When BiLaO4 (space group C2/c, monoclinic) is calculated with DFT (r2SCAN), the static dielectric constant ε0 is 17.4.

When ZnBeTe2 (space group Pmc21) is calculated with hybrid DFT (HSE06), the clamped-ion dielectric permittivity ε(∞) is 7.03, the refractive index is 2.65, the linear birefringence is 0.043, the sub-gap reflectivity R is 0.205 and the high-frequency polarizability α∞ is 16.0 Å³ per formula unit.

We ran DFT (r2SCAN) on brannerite-type O6V2Zn and found that its effective longitudinal optical phonon frequency is 63 meV.

When GeMg2P4Sn (space group I-4, tetragonal) is calculated with DFT (r2SCAN), the largest phonon frequency in the Brillouin zone is 404 cm⁻¹, the highest LO phonon frequency at Γ is 404 cm⁻¹, the phonon band centre is 243 cm⁻¹, the first-moment Debye temperature is 466 K, the largest gap in the phonon spectrum is 0 cm⁻¹ and the ZPE is 45.2 meV atom⁻¹.